Computed values

Ga3AlP4 (P-43m), Au on Ga's site, an ordered alloy by DFT (r2SCAN) (remark: this charge state isn't settled) => Bader charge on Au for defect charge state q = +1 -0.10 e, Bader charge on Au for defect charge state q = 0 -0.14 e